Calculated properties

With r²SCAN+U shifted to the HSE06 gap, we obtain for Rb₂AgCoO₄ (space group Amm2, No. 38) a refractive index at long wavelengths of 1.91, an electronic permittivity of 3.64, a refractive index at 589 nm of 2.02, a birefringence at long wavelengths of 0.605, a birefringence at 589 nm of 0.761 and a Abbe number of 9.1. With r²SCAN+U shifted to the HSE06 gap, we obtain for Ba6ZnCo5Si6O24 (space group P1) a refractive index at long wavelengths of 1.73, an electronic permittivity of 3.01, a refractive index at 589 nm of 1.76, a birefringence at long wavelengths of 0.012, a birefringence at 589 nm of 0.013 and a Abbe number of 46. Calculations on HoTmO2(OH)2 (space group Pm) with r²SCAN shifted to the HSE06 gap yield a refractive index at long wavelengths of 1.83, an electronic permittivity of 3.34, a refractive index at 589 nm of 1.85, a birefringence at long wavelengths of 0.048, a birefringence at 589 nm of 0.049 and a Abbe number of 54. With r²SCAN+rVV10 shifted to the HSE06 gap, we obtain for SrSnGe₂S₆ (space group C2/c, No. 15) a refractive index at long wavelengths of 2.54, an electronic permittivity of 6.47, a refractive index at 589 nm of 2.86, a birefringence at long wavelengths of 0.122, a birefringence at 589 nm of 0.376 and an onset of direct absorption at 1 per μm of 2.26 eV. With r²SCAN+rVV10 shifted to the HSE06 gap, we obtain for LiI·H₂O (space group Pmma, No. 51) a refractive index at long wavelengths of 1.83, an electronic permittivity of 3.34, a refractive index at 589 nm of 1.87, a birefringence at long wavelengths of 0.074, a birefringence at 589 nm of 0.080 and a Abbe number of 30. Calculations on C₄H₂₀FO₄P (space group I4₁/a, No. 88) with r²SCAN+rVV10 shifted to the HSE06 gap yield a refractive index at long wavelengths of 1.53, an electronic permittivity of 2.34, a refractive index at 589 nm of 1.54, a birefringence at long wavelengths of 0.005, a birefringence at 589 nm of 0.005 and a Abbe number of 76. Calculations on LiB5O7(OH)2 (space group P21/c) with r²SCAN shifted to the HSE06 gap yield a refractive index at long wavelengths of 1.51, an electronic permittivity of 2.29, a refractive index at 589 nm of 1.52, a birefringence at long wavelengths of 0.072, a birefringence at 589 nm of 0.074 and a Abbe number of 84. With r²SCAN+rVV10 shifted to the HSE06 gap, we obtain for Ba₂UPuS₆ (space group P2₁/c, No. 14) a refractive index at long wavelengths of 2.51, an electronic permittivity of 6.31, a refractive index at 589 nm of 2.92, a birefringence at long wavelengths of 0.074, a birefringence at 589 nm of 0.281 and an onset of direct absorption at 1 per μm of 1.82 eV. Calculations on Cs3MgCd2Cl9 (space group P-3m1) with r²SCAN+rVV10 shifted to the HSE06 gap yield a refractive index at long wavelengths of 1.77, an electronic permittivity of 3.13, a refractive index at 589 nm of 1.80, a birefringence at long wavelengths of 0.000, a birefringence at 589 nm of 0.001 and a Abbe number of 37. Calculations on vergasovaite (Cu₃MoO₅(SO₄)) with r²SCAN shifted to the HSE06 gap yield a refractive index at long wavelengths of 1.96, an electronic permittivity of 3.85, a refractive index at 589 nm of 2.02, a birefringence at long wavelengths of 0.051, a birefringence at 589 nm of 0.061 and a Abbe number of 22. With r²SCAN+rVV10 shifted to the HSE06 gap, we obtain for Cs₂RbOF (space group Cmcm, No. 63) a refractive index at long wavelengths of 1.74, an electronic permittivity of 3.02, a refractive index at 589 nm of 1.78, a birefringence at long wavelengths of 0.080, a birefringence at 589 nm of 0.093 and a Abbe number of 19. Calculations on Pb₄MgTi₂WO₁₂ (space group I4/mmm, No. 139) with r²SCAN shifted to the HSE06 gap yield a refractive index at long wavelengths of 2.49, an electronic permittivity of 6.21, a refractive index at 589 nm of 2.60, a birefringence at long wavelengths of 0.012, a birefringence at 589 nm of 0.018 and a Abbe number of 18. With r²SCAN+rVV10 shifted to the HSE06 gap, we obtain for C₄H₁₂N₂O₁₃Sr₂ (space group P1̄, No. 2) a refractive index at long wavelengths of 1.55, an electronic permittivity of 2.41, a refractive index at 589 nm of 1.57, a birefringence at long wavelengths of 0.053, a birefringence at 589 nm of 0.055 and a Abbe number of 52. With r²SCAN shifted to the HSE06 gap, we obtain for RbC₂N₃ (space group P2₁/c, No. 14) a refractive index at long wavelengths of 1.72, an electronic permittivity of 2.97, a refractive index at 589 nm of 1.77, a birefringence at long wavelengths of 0.498, a birefringence at 589 nm of 0.559 and a Abbe number of 23. With r²SCAN shifted to the HSE06 gap, we obtain for SrAg₂S₂ (space group P3̄m1, No. 164) a refractive index at long wavelengths of 2.44, an electronic permittivity of 5.96, a refractive index at 589 nm of 2.69, a birefringence at long wavelengths of 0.024, a birefringence at 589 nm of 0.118 and an onset of direct absorption at 1 per μm of 1.90 eV. Calculations on C₇H₆CuN₅ (space group P2₁, No. 4) with r²SCAN+rVV10 shifted to the HSE06 gap yield a refractive index at long wavelengths of 1.83, an electronic permittivity of 3.35, a refractive index at 589 nm of 1.90, a birefringence at long wavelengths of 0.114, a birefringence at 589 nm of 0.131 and a Abbe number of 15.